Calculated properties

ZrP2O6F2 in No. 164
functional: r2SCAN and r2SCAN+rVV10
optical permittivity ε_opt: 2.72
ionic dielectric constant: 4.53
optical index n: 1.65
birefringence magnitude: 0.144
sub-gap reflectivity R: 0.060
α_e: 12.8 Å³ per formula unit

Ca2BaSbAs in No. 99
functional: DFT-HSE06
optical permittivity ε_opt: 6.09
optical index n: 2.47
birefringence magnitude: 0.105
sub-gap reflectivity R: 0.179
α_e: 29.6 Å³ per formula unit

CaBaAs2 in No. 187
functional: DFT-HSE06
optical permittivity ε_opt: 7.11
optical index n: 2.67
birefringence magnitude: 0.569
sub-gap reflectivity R: 0.207
α_e: 19.9 Å³ per formula unit

VSnCuS4 in No. 74
functional: DFT-HSE06
optical permittivity ε_opt: 8.74
optical index n: 2.96
birefringence magnitude: 0.231
sub-gap reflectivity R: 0.244
α_e: 22.9 Å³ per formula unit

CsFe(HPO4)F2 in C2221
functional: DFT-HSE06
optical permittivity ε_opt: 2.60
optical index n: 1.61
birefringence magnitude: 0.046
sub-gap reflectivity R: 0.055
α_e: 11.9 Å³ per formula unit

ZrHfSrBaO6 in No. 4
functional: DFT-r2SCAN
optical permittivity ε_opt: 4.29
ionic dielectric constant: 39.6
optical index n: 2.07
birefringence magnitude: 0.013
sub-gap reflectivity R: 0.122
α_e: 17.8 Å³ per formula unit

Ca3SrO4 in No. 221
functional: DFT-HSE06
optical permittivity ε_opt: 3.36
optical index n: 1.83
birefringence magnitude: 0.000
sub-gap reflectivity R: 0.086
α_e: 12.4 Å³ per formula unit

VSc3O7 in No. 20
functional: DFT-HSE06
optical permittivity ε_opt: 5.09
optical index n: 2.26
birefringence magnitude: 0.056
sub-gap reflectivity R: 0.149
α_e: 16.5 Å³ per formula unit